DFT results

The O<sub>i</sub><sup>×</sup> defect in cesium calcium hydride (space group R-3m, rhombohedral) (-1% biaxial strain in the (111) plane of the ordered structure, 45-atom supercell) was studied in LDA, where its maximum atomic displacement in the host lattice equals 1.074 Å.
Within PBEsol, a neutral Al interstitial in InAl3O6 (space group R-3) (30-atom cell) is found to have a maximum atomic displacement in the host lattice of 1.403 Å.
Within PBE, the Cu<sub>i</sub><sup>×</sup> defect in sodium chloride (32 atoms/cell) is found to have a maximum atomic displacement in the host lattice of 0.313 Å.
Within PBEsol, the Pt<sub>i</sub><sup>×</sup> defect in TlPt<sub>5</sub>Si (space group P4/mmm, tetragonal) (+2.25% biaxial strain in the (001) plane of the ordered structure, 28-atom supercell) is found to have a maximum atomic displacement in the host lattice of 0.157 Å.
The Li<sub>i</sub><sup>×</sup> defect in O3-sodium cobalt oxide (28 atoms/cell) was studied in PBEsol, where its maximum atomic displacement in the host lattice equals 0.333 Å.
Within PBEsol, a neutral Ga interstitial in InGaAlN3 (space group P3m1) (36-atom cell) is found to have a maximum atomic displacement in the host lattice of 0.734 Å.
Within r2SCAN, a neutral Li interstitial in perovskite KMgF3 (space group Pm-3m) (40-atom cell) is found to have a maximum atomic displacement in the host lattice of 0.356 Å.
The H<sub>i</sub><sup>×</sup> defect in tetragonal bismuth oxybromide (24 atoms/cell) was studied in rVV10, where its maximum atomic displacement in the host lattice equals 0.609 Å.
Within PBE, the V<sub>O</sub><sup>×</sup> defect (site 6 of 6) in Zr<sub>3</sub>HfO<sub>8</sub> (space group Pmm2, orthorhombic) (24 atoms/cell) is found to have a maximum atomic displacement in the host lattice of 0.097 Å.
A neutral Al vacancy (next to 1 N) in GaAlNAs (space group P3m1) (32-atom cell) was studied in PBEsol, where its maximum atomic displacement in the host lattice equals 0.397 Å.
The Mo<sub>i</sub><sup>×</sup> defect in MoNbSe<sub>3</sub>Te (space group P3m1, trigonal) (24 atoms/cell) was studied in r2SCAN+rVV10, where its maximum atomic displacement in the host lattice equals 0.182 Å.
Within PBEsol, the C<sub>i</sub><sup>×</sup> defect in Pt<sub>2</sub>LaSi<sub>2</sub> (space group I4/mmm, tetragonal) (25 atoms/cell) is found to have a maximum atomic displacement in the host lattice of 0.564 Å.
Within PBE, a neutral In interstitial in InGaZnO4 (space group R3m) (under +0.8% of biaxial strain in the (0001) plane (on the ordered crystal's own axes), 28-atom cell) is found to have a maximum atomic displacement in the host lattice of 2.608 Å.
Within r2SCAN, the B<sub>i</sub><sup>×</sup> defect in half-Heusler yttrium platinum bismuthide (24 atoms/cell) is found to have a maximum atomic displacement in the host lattice of 0.074 Å.
A neutral Se vacancy (7-fold site) in K6MnSe4 (space group P63mc) (44-atom cell) was studied in PBEsol, where its maximum atomic displacement in the host lattice equals 0.128 Å.
The neutral Ga self-interstitial in AlGaIn2O6 (space group #187) (30 atoms per supercell) was studied in PBEsol, where its maximum atomic displacement in the host lattice equals 1.069 Å.
The Al<sub>i</sub><sup>×</sup> defect in AlInCdO<sub>4</sub> (space group Imma, orthorhombic) (28 atoms/cell) was studied in PBEsol, where its maximum atomic displacement in the host lattice equals 1.578 Å.
Within PBEsol, a neutral native Se interstitial (Se_i) in Cd3SSeTe (space group P3m1) (24 atoms per supercell) is found to have a maximum atomic displacement in the host lattice of 1.073 Å.
The Cu<sub>i</sub><sup>×</sup> defect in GeSi<sub>2</sub> (space group C2/m, monoclinic) (36 atoms/cell) was studied in PBE, where its maximum atomic displacement in the host lattice equals 0.074 Å.
The Cu<sub>i</sub><sup>×</sup> defect in eskolaite (chromia) (40 atoms/cell) was studied in PBEsol, where its maximum atomic displacement in the host lattice equals 0.197 Å.
Within PBEsol, a neutral Ga interstitial in YGa2 (space group P6/mmm) (24-atom cell) is found to have a maximum atomic displacement in the host lattice of 1.231 Å.
Within r2SCAN, a neutral N interstitial in YGa2N3 (space group P3m1) (24-atom cell) is found to have a maximum atomic displacement in the host lattice of 0.430 Å.
The O<sub>i</sub><sup>×</sup> defect in WC-type niobium nitride (36 atoms/cell) was studied in PBE, where its maximum atomic displacement in the host lattice equals 0.150 Å.
A neutral N interstitial in Fe3N (space group P6322) (24-atom cell) was studied in PBE, where its maximum atomic displacement in the host lattice equals 0.067 Å.
Within LDA, a neutral As interstitial in Al2PAs (space group R3m) (52-atom cell) is found to have a maximum atomic displacement in the host lattice of 1.063 Å.
The Ta<sub>i</sub><sup>×</sup> defect in Nb<sub>2</sub>Ta<sub>2</sub>C<sub>3</sub> (space group R3m, rhombohedral) (28 atoms/cell) was studied in PBEsol, where its maximum atomic displacement in the host lattice equals 2.183 Å.
Within PBEsol, the Cu<sub>i</sub><sup>×</sup> defect in Al<sub>2</sub>In<sub>3</sub>P<sub>5</sub> (space group Imm2, orthorhombic) (30 atoms/cell) is found to have a maximum atomic displacement in the host lattice of 0.112 Å.
A neutral O interstitial in rutile CrO2 (space group P42/mnm) (24-atom cell) was studied in PBEsol, where its maximum atomic displacement in the host lattice equals 0.520 Å.
Within PBE, the H<sub>i</sub><sup>×</sup> defect in Ti<sub>2</sub>CN (space group R-3m, rhombohedral) (28 atoms/cell) is found to have a maximum atomic displacement in the host lattice of 0.110 Å.
The H<sub>i</sub><sup>×</sup> defect in bismuth indate (space group R32, rhombohedral) (30 atoms/cell) was studied in PBEsol, where its maximum atomic displacement in the host lattice equals 0.795 Å.
Within r2SCAN, the O<sub>i</sub><sup>×</sup> defect in MoWNbSi<sub>6</sub> (space group Fmm2, orthorhombic) (27 atoms/cell) is found to have a maximum atomic displacement in the host lattice of 0.385 Å.
The H<sub>i</sub><sup>×</sup> defect in Sn<sub>2</sub>S<sub>2</sub>SeTe (space group P3m1, trigonal) (36 atoms/cell) was studied in PBE+D3(BJ), where its maximum atomic displacement in the host lattice equals 0.256 Å.